DFT results

Yb₄Ni₆Al₂₃ [C2/m] | DFT-r2SCAN | colour CIELAB (L*): 80 | colour CIELAB (a*): 1 | colour CIELAB (b*): -1 | colour CIELAB (C*): 2
K₃NaCr₂Cl₉ [P3̄m1] | DFT-HSE06 | calculated band gap: 0.51 eV
HfNiCuSi2 [I-4m2] | DFT-r2SCAN | calculated band gap: 0.00 eV
Ca₂MgScS₄ [P2/m] | DFT-r2SCAN | interband ε2 (3 eV): 0.48 | interband ε2 (5 eV): 4.9
Ca₂Au₃Al₄Ge₂ [Cmmm] | DFT-r2SCAN | permittivity at 633 nm (ε1): -3.0 | permittivity at 633 nm (ε2): 11
MnPdS₄ [Imma] | DFT-HSE06 | calculated band gap: 0.62 eV
AgCoSe₄ [P2/m] | DFT-r2SCAN | elastic constant (C46): -8.9 GPa
C4H21NO6 [P21/m] | r2SCAN+rVV10 | gap slope with pressure: 157 meV/GPa | calculated gap slope with log volume: -2.41 eV | calculated least direct gap slope with log volume: -2.90 eV | hydrostatic bulk modulus: 15.3 GPa
Ca₂Pd₂Pt₂As₃ [I4̄m2] | DFT-r2SCAN | bulk modulus: 109 GPa
Pd5Cu5Au2 [C2/m] | DFT-r2SCAN | resistivity times mean free path along worst axis: 13.3 ×10⁻¹⁶ Ω m²
CrMnNi₂ [I4̄m2] | DFT-r2SCAN | field gradient Vzz (Cr): 0.49 ×10²¹ V/m² | field gradient's asymmetry (Cr): 0.00 | quadrupole coupling size (Cr): 1.77 MHz | highest NQR line (Cr): 0.883 MHz | field gradient Vzz (Mn): 0.70 ×10²¹ V/m² | field gradient's asymmetry (Mn): 0.00
ScNi₂Al₃ [P6/mmm] | DFT-r2SCAN | plasma frequency: 3.83 eV | rms Fermi velocity: 4.57 ×10⁵ m/s | resistivity times mean free path: 16.9 ×10⁻¹⁶ Ω m² | lowest plasma frequency: 3.42 eV | highest plasma frequency: 4.54 eV | resistivity times mean free path along best axis: 13.3 ×10⁻¹⁶ Ω m²
ScTiPd₂ [Fm3̄m] | DFT-r2SCAN | absorption of a small sphere in water (400 to 700 nm): 27 μm²/μm³ | absorption of a small sphere in water (700 to 1350 nm): 4.8 μm²/μm³
NiPt₃ [I4/mmm] | DFT-r2SCAN | plasma frequency: 5.98 eV | rms Fermi velocity: 4.11 ×10⁵ m/s | resistivity times mean free path: 6.57 ×10⁻¹⁶ Ω m² | lowest plasma frequency: 5.60 eV | highest plasma frequency: 6.15 eV | resistivity times mean free path along best axis: 6.12 ×10⁻¹⁶ Ω m²
Ca₆VO₈ [I4/mmm] | r2SCAN+U shifted to the HSE06 gap | refractive index at 589 nm (across c): 1.90 | refractive index at 589 nm (along c): 1.88
TlZn(SO₄)Cl [P2₁/c] | DFT-r2SCAN | mean Bader charge (Tl): 0.85 e | mean Bader charge (Zn): 1.36 e | mean Bader charge (S): 4.08 e | mean Bader charge (Cl): -0.65 e | mean Bader charge (O): -1.41 e
CaIrPtGa2 [P4/nmm] | DFT-r2SCAN | mean Bader basin volume (Ca): 13.5 Å³ | mean Bader basin volume (Ir): 22.9 Å³ | mean Bader basin volume (Pt): 27.8 Å³ | mean Bader basin volume (Ga): 14.2 Å³
rhombohedral P | r2SCAN+rVV10 | colour CIELAB (L*): 82 | colour CIELAB (a*): 0.00 | colour CIELAB (b*): 1 | colour CIELAB (C*): 1
Rb₅SbO₄Br₂ [Amm2] | r2SCAN+rVV10 | nearest neighbours (Sb–O): 1.89 Å | nearest neighbours (Rb–O): 2.80 Å | nearest neighbours (Rb–Br): 3.25 Å
Ba₂SnTe₂F₂ [P4̄m2] | r2SCAN+rVV10 | electron mass (in the ab plane): 1.4 m_e | electron mass (along c): 0.97 m_e
YS₂Br₂ [P1̄] | r2SCAN+rVV10 shifted to the HSE06 gap | refractive index at 589 nm (at 30° from b): 2.03 | refractive index at 589 nm (at 25° from a): 2.20 | refractive index at 589 nm (at 37° from c): 2.45
Sc₃AgC [R3̄c] | DFT-r2SCAN | unscreened plasma energy of free electrons: 2.17 eV | least unscreened plasma energy over polarisations: 1.90 eV | lowest plasmon: 13.21 eV | sunlight absorbed by an opaque piece: 55 % | daylight through a 10 nm film: 26 % | width of hyperbolic range: 0.00 eV
Au₆SiBi₂ [Fm3̄m] | DFT-r2SCAN | volume: 20.6 Å³/atom
La₈Zn₂Al [C2/m] | DFT-r2SCAN | interband ε2 (3 eV): 9.2 | interband ε2 (5 eV): 4.3